Computed values

compound & symmetry & case & functional & remark & formation energy with Fermi level in mid gap [eV] & most stable charge with Fermi level in mid gap [e] \\
\hline
AlSb & F-43m, no. 216 & Si interstitial, using elemental reference phases for the atomic chemical potentials & rev-vdW-DF2 with HSE06 band edges & a lower state may be missing; not checked against measurements & 3.02 & 1 \\